At the HISS level, B at the N position (site 5 of 5) in Zr2Hf6CN7 [Pmmm, No. 47] (substitution level 1/14) shows a DOS within ~0.4 eV of E_F of 0.195 states/eV per atom.